Simulation summary

Ba₂AuCu(11-20) surface [R3m, no. 160], 4.5 Å film; HSE06; calculated electronic band gap 0.0 eV
SrAgO₂ [C2/m, no. 12], platinum substitutional on silver (Pt_Ag) (10-fold site), 1 in 6; HSE06 (remark: doubtful); calculated largest energy gap near the Fermi level 0.950 eV
Pd₂AgCu₃, (101)-cut slab, about 8 Å thick ({310} on the underlying cubic axes), with Ni for the outermost Cu; r²SCAN; net spin moment 0.1 μ_B/atom
MgMnRhPt, (110)-cut slab, about 9 Å thick, with Cd for the outermost Mg; PBEsol; mean nearest-neighbour distance 2.604 Å; vertical height h between the lowest and highest atoms 7.329 Å; distance from a substituent to the closest unsubstituted atom of the slab 2.732 Å
Y₃Sc₂InN₆ [C2, no. 5], strontium substitutional on yttrium (Sr_Y) (site 1 of 3), 1 in 9; HSE06 (remark: doubtful: it includes the strain energy of another functional's geometry); substitutional energy 4.9 eV
EuSnF₇(001) surface [P2₁, no. 4], 8.1 Å film; PBEsol; work function Φ 8.8 eV
Hf₅Si₃ [P6₃/mcm, no. 193], calcium substitutional on hafnium (Ca_Hf) (15-fold site), 1 in 20; HSE06; density of states within about 0.4 eV of the Fermi energy 0.351 states/eV per atom
CaPt₃P [C2/m, no. 12], neutral calcium-site vacancy (V_Ca), 30-atom cell; r2SCAN+SOC; density of states within about 0.4 eV of the Fermi energy 0.385 states/eV per atom
TiIrRhIn [I-4m2, no. 119], scandium substitutional on titanium (Sc_Ti), 1 in 8; r²SCAN; substitutional energy -0.4 eV
Mo₄Al₃ [I4/mmm, no. 139]; r²SCAN; cell length a 3.233 Å; c-axis length 20.49 Å
Ir2NiCu2Al3 [Cmm2], neutral H interstitial, 32-atom cell; r2SCAN+rVV10; density of states within about 0.4 eV of the Fermi energy 0.460 states/eV per atom
CuZn₂GaSe₄ [R3m, no. 160], neutral gallium-site vacancy (V_Ga), 32-atom cell, from the pure elements; LDA (remark: doubtful: it includes the strain energy of another functional's geometry); formation energy 0.2 eV
Y₃Ge₂ [P4/mbm, no. 127]; r2SCAN+SOC; density of states within about 0.2 eV of the Fermi energy 0.809 states/eV per atom
InGa₄PAs₄(010) surface [Imm2, no. 44], 8.1 Å film; PBEsol; surface energy σ 0.7 J/m2
Cd4HgSeTe4 [I-4], P substituting for Te, 1 in 12; PBEsol; substitutional energy 1.4 eV
MnFe₅Ni₆(100) surface [C2/m, no. 12], 12.2 Å film; r²SCAN; calculated electronic band gap 0.0 eV
Al₂SSe₂ [Imm2, no. 44]; LDA; effective mass of electrons 0.22 mₑ
Pt₃Ag₂ [P1, no. 1], lead substitutional on silver (Pb_Ag) (site 3 of 4), 1 in 12; HSE06 (remark: doubtful: it includes the strain energy of another functional's geometry); substitutional energy -0.7 eV
In₂GaN₃ [P-3m1, no. 164]; HSE06; calculated electronic band gap 1.5 eV
Mg₃Rh₃Ge [R-3m, no. 166], neutral magnesium-site vacancy (V_Mg), 28-atom cell; HSE06; density of states within about 0.4 eV of the Fermi energy 0.219 states/eV per atom
SrCaAuN [Cmcm, no. 63]; PET-OMAD-S+D3(BJ) (machine-learned potential); incompressibility 65 GPa
Mo₂PtAl₉ [R3, no. 146], gallium substitutional on aluminum (Ga_Al) (site 3 of 5), 1 in 36; r2SCAN+SOC; substitutional energy 0.4 eV
Zn2SiO4-V [Imma], Ni substituting for Si, 1 in 4; r²SCAN (remark: doubtful); net spin magnetic moment per cell 4 μB
SrCaSi4 [P-3m1], Na substituting for Ca, 1 in 4; r²SCAN; cell length a 3.916 Å; c-axis length 10.19 Å; ⟨d⟩ from the doped site to its 6 NNs 3.062 Å; atomic volume change ΔΩ/Ω0 0.632 %